{"compound": "tetragonal PbVO3", "space_group": "P4mm", "system": "FM spin arrangement", "method": "PBE+D3(BJ)", "maximum site-projected spin moment [Bohr magnetons]": 0.965}
{"compound": "triclinic Cr2CoV6O18", "space_group": "P-1", "method": "PBE+U", "maximum site-projected spin moment [Bohr magnetons]": 2.920}